Computed values

1. Na$_2$VNbO$_6$ (Fm$\bar{3}$m, #225): WC (remark: doubtful) hole effective mass (harmonic mean over directions) 1.589 m_e
2. tin tetrafluoride (SnF$_4$) (I4/mmm, #139): rev-vdW-DF2 (remark: doubtful) hole effective mass (harmonic mean over directions) 3.176 m_e
3. PbHgI$_4$ (P3m1, #156): PBEsol+D3 hole effective mass (harmonic mean over directions) 0.717 m_e
4. BiGaO$_3$ (R$\bar{3}$c, #167): DFT (PBE) hole effective mass (harmonic mean over directions) 1.081 m_e
5. Cu$_2$CdSiSe$_4$ (I$\bar{4}$, #82): DFT (PBEsol) hole effective mass (harmonic mean over directions) 0.161 m_e
6. calcium difluoride (CaF$_2$) (Fm$\bar{3}$m, #225), biaxial ε$_∥$ = +0.5%, (001) plane: DFT (PBEsol) (remark: doubtful) hole effective mass (harmonic mean over directions) 1.954 m_e
7. Cu2PbO2 (C2/c), +2.25% shear strain between [100] and [010]: DFT-LDA (remark: doubtful) hole effective mass (harmonic mean over directions) 0.860 m_e
8. SnSSe (P3m1, #156): LDA (VWN) (remark: doubtful: the gap is so narrow that the bands may be inverted) hole effective mass (harmonic mean over directions) 0.594 m_e
9. cubic strontium magnesium tungstate, external pressure of 2 GPa: DFT (PBE) (remark: doubtful) hole effective mass (harmonic mean over directions) 1.352 m_e
10. Sn$_3$PtSe$_8$ (C2/m, #12), under biaxial strain of +1% in the (001) plane, other dimensions fixed: rev-vdW-DF2 hole effective mass (harmonic mean over directions) 0.242 m_e, strain energy 1.293 meV per atom, average in-plane stress (tensile positive) 0.845 GPa
11. Pb$_2$ZrSnO$_6$ (P4mm, #99): BLYP (remark: doubtful) hole effective mass (harmonic mean over directions) 1.521 m_e
12. MgZn$_5$O$_6$ (Cm, #8), under biaxial strain of +1.6% in the (001) plane, other dimensions fixed: DFT-LDA hole effective mass (harmonic mean over directions) 0.534 m_e, strain energy 5.957 meV per atom, average in-plane stress (tensile positive) 4.974 GPa